Calculated properties

| Crystal | System | Method | Remark | Alloy formation energy referenced to the corresponding PbO and PbS sheets [meV/atom] |
|---|---|---|---|---|
| Pb₄SO₃ | isolated sheet | SevenNet-l3i5 (machine-learned potential) | doubtful: the cell and its end members may not have kept one structure | 100.7 |